We ran GGA-PBEsol on an Y-for-Lu substitution (Y_Lu) in LiLuC2O6 (No. 148) (on 1 of 4 sublattice sites) and found that its computed widest gap near the Fermi level is 4.448 eV and its computed gap between filled and empty levels is 4.448 eV.